First-principles data

According to r²SCAN, beta-PtZr has a magnetic moment of 0.00 μB per atom. According to r²SCAN, CaCs₂SiO₄ (#31) has a magnetic moment of 0.00 μB per atom. According to r2SCAN+rVV10, Rb2InAlF6 (Fm-3m) has a magnetic moment of 0.00 μB per atom. At the r²SCAN level, CuBC₄N₄ (#215) shows a magnetic moment of 0.00 μB per atom.